1. reaction cyclo[C(CHC)CHCHCHCH]* → CHCHCHC(CH)CHC* on Ru(0001) precovered with 3.9 O per nm², 1.02 nm² surface supercell: r²SCAN+rVV10//rev-vdW-DF2 (remark: the same calculation in rev-vdW-DF2 missed its lab check on clean surfaces' barriers) change in transition-state energy from the clean surface, with both energies relative to the gas 0.99 eV
2. loss of one H atom from adsorbed BH3 to the Mo(110) surface, leaving BH2* and H*, at a fluorine precoverage of 10.7 atoms per nm², 1.12 nm² surface supercell: optB88-vdW//rev-vdW-DF2 (remark: the same calculation in rev-vdW-DF2 missed its lab check on clean surfaces' barriers; the layer has a lower arrangement that the search missed; the layer rearranges into a higher form than its reference, and a lower one may exist) change in transition-state energy from the clean surface, with both energies relative to the gas 0.23 eV